SrAg₅ intermetallic (No. 191) by PBEsol => bulk resistivity at room temperature 7.2 μΩ cm